Computed values

crystal	symmetry	case	functional	remark	result
LaAgOS	P4/nmm	(100) surface plane, 12.3 Å thick layer	DFT-r2SCAN	-	surface energy 0.96 J/m2
FeB-type TiSi	Pnma	neutral Ti interstitial, 32-atom cell, Ti-rich	PET-OMat-S (machine-learned potential)	-	formation energy 5.00 eV
ordered W₀.₅Mo₀.₅	Cmmm	(010) surface plane, 8.9 Å thick layer	rev-vdW-DF2	-	work function 4.94 eV
Li	-	film with its surfaces parallel to the (110) planes, ~7 Å thick, outermost Li replaced by Ca	DFT-PBE	-	calculated band gap 0.00 eV
2H-SiC	P6₃mc	(112̄0) surface plane, 7.7 Å layer with hydrogen surface passivation	BLYP+D3	-	ionization energy 5.03 eV
BiSb₃Se₂Te₄	Cm	neutral bismuth-on-selenium antisite (6-fold site), periodic cell with 30 atoms	PBE+D3(BJ)	-	calculated gap between filled and empty levels 0.000 eV
MgGeO2	Pnma	(001) surface, 15.1 Å film	PBE0@PBE	-	calculated smallest direct gap 3.038 eV
Mg₄SnSi₃N₈	P3m1	-	HSE06+D3(BJ)-ATM	-	calculated band gap 2.12 eV
HfTa2C3	Immm	-	DFT-PBEsol	-	formation energy -0.82 eV/atom
CuPt-ordered InAs₀.₅Sb₀.₅	R3m	neutral vacancy on the indium sublattice (next to 1 As and 3 Sb), 28-atom simulation cell, with respect to the elemental phases	MACE-MPA-0 (machine-learned potential)	-	formation energy 1.31 eV
ZrPtSb2Br2	Pm	sheet, 2 layers	r2SCAN+rVV10	doubtful: the cells may differ in a second way, such as a distortion that only some of them made, so their differences needn't come from the stated change	work function 4.88 eV
TaSnSe₄	P2/m	-	PBE+D3(BJ)	-	formation energy -0.54 eV/atom
Co2Ni2SiGe	Pm	Pt substituting for Ni (next to 5 Co, 2 Ge, 3 Ni and 3 Si), 12.5% Pt	DFT-PBE	-	lattice constant a 5.151 Å; lattice constant b 3.769 Å; lattice constant c 7.171 Å; mean distance from the doped site to its 13 nearest neighbours 2.642 Å; change in volume per atom 2.383 %
Ta₃SbO₈F₄	Fmmm	-	DFT-PBEsol	-	formation energy -2.55 eV/atom
chalcopyrite AgInSe2	I-42d	(110) surface, 8.6 Å film	DFT-PBEsol	-	ionization energy 5.62 eV
In3Al2P2As3	Cm	(010) surface, 4.1 Å film	HSE06@PBE	-	electron affinity 3.38 eV
Rb₂PtC₂	P3̄m1	-	DFT-PBEsol	-	highest zone-centre vibration of the computed cell 1810 cm⁻¹
InAl₅N₆	C2/m	-	PET-OMat-S (machine-learned potential)	-	volume 9.2 Å³/atom
PdNi	C2/m	-	DFT-r2SCAN	-	density of states within about 0.4 eV of the Fermi level 0.991 states/eV per atom; spin polarisation near the Fermi level -67.22 %; largest spin moment on one atom 0.987 μB
NiMoP₂	P6₃/mmc	neutral vacancy on the phosphorus sublattice, periodic cell with 32 atoms	DFT-PBE	-	mean outward shift of the defect site's first shell of neighbours 0.039 Å; largest shift of a host atom 0.108 Å
CdCl₂	R3̄m	atomically thin sheet, 1 monolayer	PBE+D3(BJ)	-	cleavage energy 0.19 J/m2
GeBi2Te4	R3m	-	MS2	-	hole mass (harmonic mean over directions) 0.182 m_e
Heusler LiPd₂Ge	Fm3̄m	(110) surface plane, 8.5 Å thick layer	DFT-PBEsol	-	surface energy 1.01 J/m2
NbWO₄	Cm	atomically thin sheet, 2-layer slab	DFT (LDA)	-	density of states within about 0.2 eV of the Fermi level 0.326 states/eV per atom